Calculated properties

Q: What does r2SCAN give for GaScMgO4 (space group R3m) (-1.5% equibiaxial strain in (0001))?
A: The calculated energy band gap is 3.98 eV.

Task: estimate the HSE06 result for SnSi2O6 (space group C222) (on the lattice of GeSi2O6).
Answer: calculated energy band gap 5.14 eV

Task: estimate the HSE06@PBE result for a nanosheet of diarsenic trisulfide (As2S3) (ε_yy = +2%, other strain components zero, y in-plane and ⊥ shortest lattice vector).
Answer: calculated energy band gap 2.84 eV

Q: What does PBE give for W3Ni (space group Fm-3m) (at the lattice parameters of TaW3)?
A: The calculated energy band gap is 0.00 eV.

Task: estimate the PBE result for IrScCaSrO6 (space group F-43m).
Answer: calculated energy band gap 0.00 eV

Q: What does LDA give for InAgAu3 (space group P3m1) (+2% equibiaxial strain in (0001))?
A: The calculated energy band gap is 0.00 eV.

Q: What does r2SCAN give for Na2Zr3Cl8 (space group R3m)?
A: The calculated energy band gap is 0.64 eV.

Q: What does HSE06@PBE give for Al4SeS3 (space group P3m1) (on the lattice of Ga4SeS3)?
A: The calculated energy band gap is 1.81 eV.